{"compound": "α-cristobalite SiO2(101) slab with single (Q3) silanols at a coverage of 4.9 nm⁻²", "system": "N atom (in C6H19AlN3; bonded to 2 C and Al; accepting an H bond from O) of reacted Al(NMe2)3 (turned into C6H19AlN3 (with H from the slab, on O)), adsorbed at an areal density of 0.61/nm²", "method": "PBEsol ΔSCF on r2SCAN+rVV10 geometries", "remark": "not checked against measurements; other products may be lower", "N 1s BE shift referenced to N with 2 C and one Al as bonded neighbours in Al(NMe2)3 vapour [eV]": 0.42}
{"compound": "β-Si3N4", "space_group": "P63/m, hexagonal", "system": "Tc_Si center, charge -1, atom: N with 2 Si at 1.66 to 1.67 Å and 1 Tc at 1.97 Å, 2.0 Å from the defect", "method": "PBEsol ΔSCF on r2SCAN geometries", "remark": "such values missed their lab check", "N 1s core-level shift relative to the same site in the perfect crystal [eV]": -1.58, "N 1s binding energy minus its site-averaged value in the defect-free lattice [eV]": -1.48}
{"compound": "non-crystalline HfO2 carrying 6.7 OH per nm² of surface", "system": "N atom (in C11H24HfN3; bonded to 2 C and Hf; one of 2 alike) of reacted HfCp(NMe2)3 (split into C9H17HfN2 (on O) and C2H7N (with H from the slab, with no bond to the surface)), adsorbed at an areal density of 0.84/nm²", "method": "r2SCAN ΔSCF on r2SCAN+rVV10 geometries", "remark": "not checked against measurements; one small patch, and a learned potential made the glass; other products may be lower", "ΔEB(N 1s) relative to N bound to one Hf and 2 C in gaseous (C5H5)Hf[N(CH3)2]3 [eV]": -1.64, "initial-state N 1s binding-energy shift vs. N bound to 2 C and Hf in gas-phase CpHf(NMe2)3 [eV]": -0.85, "core-hole screening contribution to the N 1s BE shift (referenced to N with 2 C and one Hf as bonded neighbors in HfCp(NMe2)3 vapor) [eV]": -0.79}
{"compound": "bare Si(100), with buckled dimers (p(2×2))", "system": "N atom (in C2H6N; bonded to 2 C, and to Si of the surface) of reacted SiH3(NMe2) (split into SiH3 (on Si) and C2H6N (on Si)), coverage 0.85 per nm²", "method": "r2SCAN ΔSCF on r2SCAN+rVV10 geometries", "remark": "not checked against measurements; other products may be lower", "core-level N 1s binding-energy shift (relative to N bonded to 2 C and Si in gaseous SiH3(NMe2)) [eV]": -1.10, "initial-state part of the N 1s shift (relative to N bonded to 2 C and Si in gaseous SiH3(NMe2)) [eV]": 1.06, "final-state (screening) part of the N 1s shift (relative to N bonded to 2 C and Si in gaseous SiH3(NMe2)) [eV]": -2.16}